With r2SCAN meta-GGA, we obtain for Zr2As2SeS (Imm2) a ΔHf of -1.33 eV/atom. With r2SCAN meta-GGA, we obtain for tetragonal Co₅TiY₄ (P4/mmm) a ΔHf of -0.10 eV/atom. With r2SCAN meta-GGA, we obtain for cubic VSi (P2₁3) a ΔHf of -0.45 eV/atom. With r2SCAN+rVV10, we obtain for SrFeSi (P4/nmm) a ΔHf of -0.26 eV/atom. With r2SCAN meta-GGA, we obtain for KCaLaH6 (P-6) a ΔHf of -0.58 eV/atom. Calculations on YHfCu (Cmcm) with r2SCAN meta-GGA yield a ΔHf of -0.10 eV/atom. Calculations on orthorhombic CrFr₃F₇ (Pbam) with r2SCAN+U yield a ΔHf of -2.93 eV/atom. Calculations on rhombohedral Al₄IrRh₂La (R3̄m) with r2SCAN meta-GGA yield a ΔHf of -0.92 eV/atom. Calculations on cubic Cr₃Ge (Pm3̄n) with r2SCAN meta-GGA yield a ΔHf of 0.03 eV/atom. With r2SCAN+rVV10, we obtain for monoclinic SnAuSe₄ (C2/m) a ΔHf of -0.18 eV/atom. Calculations on orthorhombic CrAgF₄ (Pmna) with r2SCAN+U yield a ΔHf of -2.41 eV/atom. With r2SCAN meta-GGA, we obtain for tetragonal Zn₂AuPt (I4/mmm) a ΔHf of -0.40 eV/atom. Calculations on orthorhombic ZrSc₂P (Cmcm) with r2SCAN meta-GGA yield a ΔHf of -0.89 eV/atom. With r2SCAN meta-GGA, we obtain for rhombohedral Nb₆LuTlCl₁₈ (R3) a ΔHf of -1.70 eV/atom. Calculations on YMgRhAg (F-43m) with r2SCAN meta-GGA yield a ΔHf of -0.45 eV/atom. Calculations on tetragonal Al₂AgLa₅ (I4/mcm) with r2SCAN meta-GGA yield a ΔHf of -0.25 eV/atom. With r2SCAN meta-GGA, we obtain for monoclinic NbNpO₄ (C2/c) a ΔHf of -3.27 eV/atom. Calculations on monoclinic Ti₂CaSrGe₂O₁₀ (P2₁) with r2SCAN meta-GGA yield a ΔHf of -2.86 eV/atom. With r2SCAN meta-GGA, we obtain for cubic Pd₂Pr₂O₇ (Fd3̄m) a ΔHf of -1.97 eV/atom. Calculations on orthorhombic Cd₂AgMg (Pmmn) with r2SCAN meta-GGA yield a ΔHf of -0.12 eV/atom. With r2SCAN+U, we obtain for BiMnF5 (C2/c) a ΔHf of -2.71 eV/atom. Calculations on monoclinic CdCa₂Cl₆ (C2/m) with r2SCAN+rVV10 yield a ΔHf of -2.32 eV/atom. With r2SCAN meta-GGA, we obtain for tetragonal thallium tetracyanoborate (TlBC₄N₄) (I4₁/a) a ΔHf of 0.21 eV/atom. With r2SCAN+rVV10, we obtain for C8H10O3 (P21) a ΔHf of -0.30 eV/atom. With r2SCAN meta-GGA, we obtain for tetragonal Cu₃Pt₄Ge (I4/mmm) a ΔHf of -0.27 eV/atom. Calculations on cubic Sc₂CaSe₄ (Fd3̄m) with r2SCAN+rVV10 yield a ΔHf of -1.97 eV/atom. With r2SCAN meta-GGA, we obtain for tetragonal Ag₂Pd (I4/mmm) a ΔHf of -0.06 eV/atom. Calculations on CaAlGe (P-6m2) with r2SCAN meta-GGA yield a ΔHf of -0.54 eV/atom. With r2SCAN meta-GGA, we obtain for trigonal Cu₃Pt₂Sc₄ (P3̄m1) a ΔHf of -0.68 eV/atom. With r2SCAN+U, we obtain for BaVMo2O8 (P-3m1) a ΔHf of -2.37 eV/atom. With r2SCAN meta-GGA, we obtain for Ce3FeAlS7 (P63) a ΔHf of -1.89 eV/atom. Calculations on trigonal IrBaNaF₆ (P312) with r2SCAN meta-GGA yield a ΔHf of -2.78 eV/atom.